Computed values

Crystal  System  Theory  Remark  Quadrupole coupling C_Q of ⁶⁷Zn [MHz]
amorphous InGaZnO4  Zn atom (bonded to 5 O at 1.93 to 2.38 Å), defect-free, quenched sample 7  r2SCAN with semicore states  such values missed their lab check; a learned potential made the glass  22.1